{"formula": "an O vacancy with added Cl near the interface of amorphous SiO2 on amorphous InGaZnO4 (model 2)", "case": "3.2 Å into the amorphous InGaZnO4 from interface 1", "xc": "HSE", "remark": "one site in one model; shallow levels aren't counted", "charge state stable throughout the band gap of amorphous InGaZnO₄ [e]": 1}
{"formula": "diamond cubic elemental silicon", "sg": "Fd3̄m, no. 227", "case": "Al on a lattice site complexed with interstitial H, most favourable atomic arrangement for each defect charge", "xc": "r²SCAN", "lowest eigenvalue of the elastic dipole tensor in charge state 0 (positive for lattice expansion) [eV]": 6.3, "intermediate principal elastic dipole component, charge 0 (sign convention: positive = expansive) [eV]": 7.4, "largest principal value of the elastic dipole tensor in charge state 0 (positive for lattice expansion) [eV]": 8.4}
{"formula": "NiCp2 adsorbed on α-cristobalite SiO2(101) with 4.9 single silanols per nm²", "case": "molecular adsorption, coverage 0.61 nm⁻²", "xc": "RPBE-D3//r2SCAN+rVV10", "remark": "the same calculation in r2SCAN+rVV10 missed its lab check", "adsorption energy, negative when adsorption is favourable [eV]": -0.56}
{"formula": "Ni3Al", "sg": "Pm-3m", "case": "O trapped at a vacancy of Ni, O next to 4 Ni", "xc": "r²SCAN", "remark": "run without spin, though r2SCAN would give the crystal moments", "q_Bader(O) [e]": -1.02, "QTAIM atomic basin volume of O [Å^3]": 9.3}
{"formula": "a-InGaO (In:Ga = 1:1)", "case": "O atom (bonded to 2 In and 2 Ga; 3.94 Å from the defect) at interstitial H (charge -1; as a hydroxyl; nearest metals In at 2.4 Å, Ga at 2.5 Å, In at 2.5 Å, In at 2.7 Å and Ga at 3.0 Å)", "xc": "LAK on r2SCAN geometries", "remark": "such values missed their lab check; a learned potential made the glass; metals trap two of the electrons, and in HSE06 such forms are almost never as stable as charge +1; includes a lasting rearrangement of the glass; the sign means little, as η is near 1", "¹⁷O quadrupolar coupling constant C_Q [MHz]": 1.80}
{"formula": "splitting of surface-bound OH into adsorbed hydrogen and oxygen atoms on Si-terminated tetragonal WSi₂(112)", "xc": "harmonic transition-state theory on r2SCAN+rVV10//rev-vdW-DF2", "remark": "the same calculation in rev-vdW-DF2 missed its lab check on barriers; the surface itself rearranges", "log10 of the forward rate coefficient in s⁻¹ at 200 °C": -2.5, "log10 of the forward rate coefficient in s⁻¹ at 300 °C": 0.1, "log10 of the forward rate coefficient in s⁻¹ at 400 °C": 1.9, "log10 of the backward rate constant in site⁻¹ s⁻¹ at 300 °C and unit coverages": -1.9}
{"formula": "aqueous Si-N bond scission in Si(OH)₂F-NHSiH₃ (a cluster representing silicon nitride) by HF in the presence of H₃O⁺", "case": "3 additional explicit water molecules, 1 M preassociated etchant, associative pathway", "xc": "B3LYP-D4/C-PCM", "remark": "this method missed its lab check; ωB97M-V's Si-N barriers are far below those from measured etch rates", "free energy difference at 25 °C between the two points that fix the ωB97M-V barrier (upper minus lower) [kJ/mol]": 39.8}
{"formula": "RuAl", "sg": "Pm-3m", "case": "in compression along [111], other stresses relaxed", "xc": "r²SCAN", "remark": "past the first instability in r2SCAN", "shortest interatomic distance d(Ru–Al) at the highest stress for pairs that were neighbours before straining [Å]": 1.81, "maximum Ru–Al bond length at peak stress (bonds as defined in the unstrained crystal) [Å]": 2.74, "d_min(Ru–Ru) at peak stress (neighbor pairs of the unstrained lattice) [Å]": 2.93, "d_max(Ru–Ru) at peak stress over the neighbour pairs of the undeformed lattice [Å]": 2.93, "d_min(Al–Al) at peak stress (neighbor pairs of the unstrained lattice) [Å]": 2.93, "d_max(Al–Al) at peak stress over the neighbour pairs of the undeformed lattice [Å]": 2.93}